rMS-RPBEl predicts that copper metavanadate (P-1, no. 2) has a magnetic moment of 0.11 μB/atom. PET-OMAD-S+D3(BJ) (machine-learned potential) gives Hf1 S2 Se4 Zr2 (P3m1, no. 156) a lowest zone-centre optic mode frequency (negative when imaginary) of 30.67 1/cm. DFT-PBEsol gives Hg4 Po2 S1 Se1 (I-4, no. 82) a volume per atom of 32.0 Å³/atom. DFT-HSE06 predicts that Cd4 S2 Se3 Zn1 (R3m, no. 160) (+2% equibiaxial strain in (0001)) has a calculated direct band gap of 1.551 eV, an E_strain of 5.978 meV/atom and an average in-plane stress (tensile positive) of 1.783 GPa.